First-principles data

Compound  Case  Theory  Remark  Greatest depth of the O (below the host's highest atom, negative above it) [Å]  Closest approach of the projectile to any N atom [Å]  Closest approach of the projectile to any Ti atom [Å]
TiN(100) surface without adsorbates  one impact of a neutral 5 eV O atom, incident along the normal, aimed at a point 0.1 Å from the highest Ti atom, on a line that passes 0.10 Å from Ti 0.2 Å below the top and 0.10 Å from N 2.2 Å below the top, slab at 0 K  r2SCAN molecular dynamics  one trajectory, not a mean  -1.18  2.46  1.20